r²SCAN run on amorphous InGaZnO4 of low density (5.24 g/cm³), O atom (bonded to 1 Ga and 1 Zn; to 1 In, 1 Ga and 1 Zn without the defect; 2.34 Å from the defect) at interstitial H (charge -1; as a hydroxyl; nearest metals Ga at 2.5 Å, In at 2.8 Å, Zn at 3.1 Å, Ga at 3.2 Å and Zn at 5.4 Å) (remark: not checked against measurements; a learned potential made the glass; it may ionize in a larger cell; metals trap two of the electrons, and in HSE06 such forms are almost never as stable as charge +1; includes a lasting rearrangement of the glass; without the cell's charged background, about 0.2 eV higher per unit of positive charge; with the core hole its sign may differ) finished: initial-state O 1s binding energy relative to the average for oxygen in the defect-free film = -0.85 eV, O 1s BE shift (initial state only, same atom, defective minus pristine) = -1.62 eV
r²SCAN run on In2O3 in the amorphous phase, O atom (bonded to 3 In; 1.78 Å from the defect) at interstitial H (charge -1; as a hydroxyl; nearest metals In at 2.9 Å, In at 2.9 Å, In at 2.9 Å, In at 3.0 Å and In at 3.0 Å) (remark: not checked against measurements; a learned potential made the glass; it may ionize in a larger cell; metals trap two of the electrons, and in HSE06 such forms are almost never as stable as charge +1; includes a lasting rearrangement of the glass; without the cell's charged background, about 0.2 eV higher per unit of positive charge; with the core hole its sign may differ) finished: initial-state O 1s binding energy relative to the average for oxygen in the defect-free film = 0.05 eV, O 1s BE shift (initial state only, same atom, defective minus pristine) = 0.17 eV